[rev-vdW-DF2] CdSnO2 (space group P4mm): ΔEf = -1.12 eV atom⁻¹
[rVV10] WSnS4 (space group P-6m2): ΔEf = -0.45 eV atom⁻¹
[vdW-DF-C09] CdSnGe2O7 (space group C2): ΔEf = -1.61 eV atom⁻¹
[DFT (r2SCAN)] double perovskite barium indium tantalate: ΔEf = -3.01 eV atom⁻¹
[DFT-PBEsol] ScPb2AsO6 (space group Fm-3m): ΔEf = -1.92 eV atom⁻¹
[DFT-PBE] AgIn2S4 (space group I4/mmm): ΔEf = 0.08 eV atom⁻¹
[DFT-PBE] BaSr2MgSi2O8 (space group P-3m1): ΔEf = -2.98 eV atom⁻¹
[DFT (r2SCAN)] Au10InBi (space group C2) (remark: doubtful: it includes the strain energy of another functional's geometry): ΔEf = -0.01 eV atom⁻¹